Within the study of adsorption in HSE06 (starting from r2SCAN+rVV10's structures), a (0 0 1) slab of Sm10Te19 [P42/n] is found to have an adsorption energy of O by HSE06 of 0.61 eV, an adsorption energy of S by HSE06 of -0.27 eV and an adsorption energy of O less that of S by HSE06 of 0.88 eV.

Within the study of adsorption in HSE06 (starting from r2SCAN's structures), a (1 1 0) slab of chalcopyrite BeGeP2 is found to have an adsorption energy of O by HSE06 of -0.07 eV, an adsorption energy of S by HSE06 of -0.18 eV and an adsorption energy of O less that of S by HSE06 of 0.11 eV.

Within the study of adsorption in HSE06 (starting from r2SCAN's structures), a (2 1 0) slab of WNiSi [Pnma] is found to have an adsorption energy of O by HSE06 of -0.839 eV.

Within the study of adsorption in HSE06 (starting from r2SCAN's structures), a (2 1 0) slab of calcium tetraboride [Pnma] is found to have an adsorption energy of O by HSE06 of -2.32 eV, an adsorption energy of S by HSE06 of -2.05 eV and an adsorption energy of O less that of S by HSE06 of -0.268 eV.